DFT results

r2SCAN predicts that YHfSb in P4/nmm has a lattice parameter along the a axis of 4.286 Å, a length of lattice vector c of 8.175 Å, a theoretical density of 8.607 g/cm3, an avg. NN distance rNN of 3.059 Å and a shortest interatomic contact of 3.030 Å.